First-principles data

Compound & Space group & Method & net magnetic moment μ [μB per atom] & experiment \\
\hline
Li4NpTa3N8 & R-3m & DFT (r2SCAN) & 0.12 & - \\
Ni2FeGa & P4/mmm & DFT (r2SCAN) & 0.98 & Ni2FeGa (orthorhombic martensite): saturation moment per atom = 0.792 μB (5 K) \\
BaBiNpO2 & P1 & r2SCAN+rVV10 & 0.65 & - \\
LaTc2Al2B & P4/mmm & DFT (r2SCAN) & 0.04 & - \\
MgMnI4 & R-3m & r2SCAN+U+rVV10 & 0.83 & - \\
Ti2Mn2Co2GeSi & P-4m2 & DFT (r2SCAN) & 0.00 & - \\
V2Co2Au & P4/mbm & DFT (r2SCAN) & 0.00 & - \\
Tl2Pa2Se5 & Cmce & r2SCAN+rVV10 & 0.00 & - \\
CuP2O6 & C2/c & DFT (r2SCAN) & 0.00 & - \\
Na2NpO3 & C2/m & r2SCAN+U & 0.50 & - \\
Bi2NiRuO6 & P2_1/c & r2SCAN+U & 0.00 & - \\
Fe2CoAl & F-43m & DFT (r2SCAN) & 1.54 & - \\
Co2NiZn8 & Immm & DFT (r2SCAN) & 0.00 & - \\
HfMnRh2 & P4/mmm & DFT (r2SCAN) & 0.00 & - \\
Fe2NbV3(PO4)6 & P1 & r2SCAN+U & 0.06 & - \\
Ni6Pd5Pt & Immm & DFT (r2SCAN) & 0.62 & - \\
CaLaFeO4 & I4mm & r2SCAN+U & 0.00 & - \\
CrNi7As2Te2 & I4/mmm & DFT (r2SCAN) & 0.24 & - \\
Mn6OF11 & Amm2 & r2SCAN+U & 0.50 & - \\
FeAuBrCl3 & P1 & r2SCAN+U+rVV10 & 0.00 & - \\
Sr2CaIrO6 & Fm-3m & DFT (r2SCAN) & 0.00 & - \\
NiPd2F8 & C2/m & r2SCAN+U & 0.00 & - \\
Zr3CoAl2C & Fd-3m & DFT (r2SCAN) & 0.00 & - \\
Ba2AgCo3F12 & C2/m & r2SCAN+U & 0.11 & - \\